Computed values

Q: What does r2SCAN meta-GGA give for tetragonal YZrCo2 (P4/mmm)?
A: The net spin moment is 0.33 μB/atom.

Task: estimate the WC result for neutral antisite vanadium on the W sublattice in cubic V3W (Fm-3m) (32-atom cell) (remark: doubtful: the average over energy may be far from the value at the Fermi level itself, and can even change the other way).
Answer: density of states within about 0.4 eV of the Fermi energy 1.402 states/eV per atom

Q: What does HISS give for a sheet of PbSnS2 (P21/c) (2 layers)?
A: The theoretical band gap Eg is 2.02 eV.
In the lab, bulk PbSnS2 (Pnma) shows an optical gap of 1.05 eV.

Task: estimate the SevenNet-l3i5 (machine-learned potential) result for the (100) surface of YbFe4Ge2 (P42/mnm) (10.6 Å film).
Answer: surface energy per unit area 0.86 J m-2